First-principles data

Q: What does PBE+D3(BJ) give for CdI2-type PtO2 (+3.6% biaxial strain parallel to (0001), zero out-of-plane strain)?
A: The static dielectric constant is 12.1.